Calculated properties

Formula; Functional; Remark; Result
exchange reaction ReF6(g) + SiH2Cl2(g) → ReHF5(g) + SiHCl2F(g); r2SCAN-D4//ωB97X-D3(BJ); "not checked against measurements; strong spin-orbit coupling is left out"; doublet TS enthalpy relative to isolated reactants (T = 298 K) 70.3 kJ mol⁻¹
exchange reaction MoF5(g) + SiH2Cl2(g) → MoHF4(g) + SiHCl2F(g); CCSD(T)//ωB97X-D3(BJ) (ωB97X-V for some structures); "not checked against measurements; its basis overbinds saddles with such heavy atoms, so the barrier is probably too low"; doublet TS enthalpy relative to isolated reactants (T = 298 K) 33.2 kJ mol⁻¹
bimolecular gas-phase O-transfer step from MoBr4 + N2O to MoOBr4 + N2; PW6B95-D3(BJ)//ωB97X-D3(BJ); "the same calculation in ωB97M-V missed its lab check on activation energies; spin-contaminated; a far lower saddle may exist"; Δ‡H at 298 K (singlet PES, referenced to separated reactants) 133.5 kJ mol⁻¹
the gas-phase oxygen transfer TaHCp2 + N2O → TaH(O)Cp2 + N2; r2SCAN-D4//ωB97X-D3(BJ); "the same calculation in ωB97M-V missed its lab check on activation energies; strong spin-orbit coupling is left out; a far lower saddle may exist"; Δ‡H at 298 K (singlet PES, referenced to separated reactants) -15.1 kJ mol⁻¹
the gas-phase oxidative addition Pt(CH2CHCH2)2 + CH4 → PtH(CH2CHCH2)2(CH3); CCSD(T)//ωB97X-D3(BJ); "the same calculation in ωB97M-V missed its lab check on activation energies; its basis overbinds saddles with such heavy atoms, so the barrier is probably too low"; Δ‡H at 298 K (singlet PES, referenced to separated reactants) 173.0 kJ mol⁻¹
exchange reaction SiH2Br2(g) + AlH3(g) → SiH3Br(g) + AlH2Br(g); CCSD(T)//ωB97X-D3(BJ); "not checked against measurements; its basis overbinds saddles with such heavy atoms, so the barrier is probably too low"; Δ‡H at 298 K (singlet PES, referenced to separated reactants) 2.2 kJ mol⁻¹
gas-phase abstraction MoCp2Cl2 + CH3 → MoCp2Cl + CH3Cl; ωB97M-V//ωB97X-D3(BJ); this method missed its lab check on activation energies; doublet TS enthalpy relative to isolated reactants (T = 298 K) 50.4 kJ mol⁻¹
gas-phase formation of SiBr(NH2)3 and HBr from SiBr2(NH2)2 and NH3 by protonolysis; CCSD(T)//ωB97X-D3(BJ); "the same calculation in ωB97M-V missed its lab check on activation energies; the saddle lies below the separated products; a lower saddle may exist; its basis overbinds saddles with such heavy atoms, so the barrier is probably too low"; Δ‡H at 298 K (singlet PES, referenced to separated reactants) -2.1 kJ mol⁻¹